According to PBEsol on HSE06 geometries, niobium incorporated on the zirconium sublattice in m-ZrO₂ (charge -1, spin 1, about C1 symmetry, nucleus: Zr with 7 O at 2.07 to 2.26 Å, 3.43 Å from the atom with the most spin) has a Voronoi atomic spin population ρ of 0.021 electrons.
According to HSE06, lanthanum incorporated on the hafnium sublattice neighboring lanthanum incorporated on the hafnium sublattice in monoclinic HfO₂ [P2₁/c] (charge -1, spin 1/2, about C1 symmetry, nucleus: Hf with 7 O at 2.06 to 2.20 Å, 2.16 Å from the atom with the most spin) (remark: this charge is never the stable one) has a Voronoi atomic spin population ρ of -0.015 electrons, an atomic s spin population ρs (PAW sphere) of -0.001 electrons, a PAW-sphere p spin population of the atom of -0.001 electrons and a d contribution to the site's PAW-sphere spin magnetisation of -0.015 electrons.
At the r2SCAN on HSE06 geometries level, vanadium incorporated on the silicon sublattice neighboring a native carbon interstitial in 4H-SiC (4H polytype, charge +1, spin 1, on the quasi-cubic site of Si, about C3v symmetry, nucleus: C with 4 Si at 1.85 to 1.89 Å, 3.89 Å from the atom with the most spin, mean of 6 alike) (remark: the ground state is unsure) shows a Voronoi atomic spin population ρ of 0.013 electrons.
At the DD-PBE0 on HSE06 geometries level, technetium incorporated on the gallium sublattice in β-Ga₂O₃ [C2/m] (charge +1, spin 3/2, on the Ga site with 6 O at a mean 2.00 Å, about Cs symmetry, nucleus: Tc with 6 O at 1.97 to 2.05 Å, part of the defect and with the most spin) shows a Voronoi atomic spin population ρ of 2.436 electrons.
According to r2SCAN on HSE06 geometries, Ga on Ge's site next to N on Ge's site in diamond-cubic Ge [Fd-3m] (at the measured lattice, charge -1, spin 1/2, about C3v symmetry, nucleus: Ge with 1 N at 2.08 Å and 3 Ge at 2.50 Å, with the most spin, mean of 3 alike) (remark: the cell is far too small for this state; sensitive to the k-mesh) has a Voronoi atomic spin population ρ of 0.072 electrons.
At the r2SCAN on HSE06 geometries level, silicon incorporated on the aluminum sublattice neighboring titanium incorporated on the aluminum sublattice in AlN (charge 0, spin 1, about C1 symmetry, nucleus: Ti with 4 N at 2.06 to 2.18 Å, part of the defect and with the most spin) shows a Voronoi atomic spin population ρ of 1.549 electrons.
At the PBEsol on HSE06 geometries level, tungsten incorporated on the hafnium sublattice in HfZrO₄ [Pc] (polar orthorhombic phase, Hf and Zr in alternate (001) planes, charge -1, spin 3/2, about C1 symmetry, nucleus: Hf with 7 O at 2.04 to 2.24 Å, 3.42 Å from the atom with the most spin) shows a Voronoi atomic spin population ρ of 0.011 electrons.
According to HSE06, manganese incorporated on the lanthanum sublattice in hexagonal La₂O₃ (charge +1, spin 3/2, about Cs symmetry, nucleus: La with 7 O at 2.37 to 2.70 Å, 3.91 Å from the atom with the most spin, mean of 2 alike) (remark: this charge is never the stable one) has a Voronoi atomic spin population ρ of 0.002 electrons and a d contribution to the site's PAW-sphere spin magnetisation of 0.002 electrons.
According to r2SCAN on HSE06 geometries, a vacancy of P next to interstitial H in zinc-blende GaP [F-43m] (charge +1, spin 1/2, about Cs symmetry, nucleus: Ga with 3 P at 2.31 to 2.32 Å, 4.03 Å from the atom with the most spin, mean of 2 alike) (remark: this charge is never the stable one) has a Voronoi atomic spin population ρ of 0.069 electrons.
According to HSE06, technetium incorporated on the aluminum sublattice in sapphire (Al₂O₃) (charge 0, spin 1, about C1 symmetry, nucleus: Tc with 6 O at 2.00 to 2.06 Å, part of the defect and with the most spin) has a Voronoi atomic spin population ρ of 1.640 electrons, an atomic s spin population ρs (PAW sphere) of 0.007 electrons, a PAW-sphere p spin population of the atom of 0.007 electrons, a d contribution to the site's PAW-sphere spin magnetisation of 1.538 electrons and a Nf↑ − Nf↓ in the atom's PAW sphere of 0.002 electrons.
According to DD-PBE0 on HSE06 geometries, a sulfur substitutional neighboring an antimony substitutional in Si (charge 0, spin 1/2, about C3v symmetry, nucleus: Si with 4 Si at 2.36 to 2.37 Å, 5.87 Å from the atom with the most spin, mean of 6 alike) (remark: the cell is far too small for this state) has a Voronoi atomic spin population ρ of 0.008 electrons.
According to r2SCAN on HSE06 geometries, sulfur incorporated on the silicon sublattice in zincblende SiGe (an ordered alloy, charge +1, spin 1/2, about Td symmetry, nucleus: Ge with 4 Si at 2.40 to 2.41 Å, 3.83 Å from the atom with the most spin, mean of 12 alike) has a Voronoi atomic spin population ρ of 0.009 electrons.
At the r2SCAN on HSE06 geometries level, cobalt incorporated on the hafnium sublattice in hafnon (HfSiO₄) (charge -2, spin 3/2, about Cs symmetry, nucleus: Hf with 8 O at 2.04 to 2.33 Å, 3.5 Å from the atom with the most spin) shows a Voronoi atomic spin population ρ of 0.001 electrons.
According to HSE06, Mg on Si's site next to interstitial Li in α-quartz SiO2 [P3221] (charge +1, spin 1, about C2 symmetry, nucleus: Si with 4 O at 1.59 to 1.68 Å, 1.68 Å from the atom with the most spin, mean of 2 alike) (remark: the ground state is unsure) has a Voronoi atomic spin population ρ of -0.012 electrons, an atomic s spin population ρs (PAW sphere) of -0.004 electrons, a PAW-sphere p spin population of the atom of -0.011 electrons and a d contribution to the site's PAW-sphere spin magnetisation of -0.003 electrons.
At the r2SCAN on HSE06 geometries level, a boron substitutional neighboring a native carbon interstitial in diamond (C) (charge 0, spin 1/2, about Cs symmetry, nucleus: C with 4 C at 1.49 to 1.56 Å, 2.13 Å from the atom with the most spin, mean of 2 alike) shows a Voronoi atomic spin population ρ of 0.036 electrons.
According to HSE06, fluorine incorporated on the nitrogen sublattice neighboring manganese incorporated on the gallium sublattice in GaN (charge +1, spin 5/2, about Cs symmetry, nucleus: Ga with 4 N at 1.90 to 1.97 Å, 3.2 Å from the atom with the most spin, mean of 2 alike) has a Voronoi atomic spin population ρ of 0.011 electrons, an atomic s spin population ρs (PAW sphere) of 0.003 electrons, a PAW-sphere p spin population of the atom of 0.004 electrons and a d contribution to the site's PAW-sphere spin magnetisation of 0.003 electrons.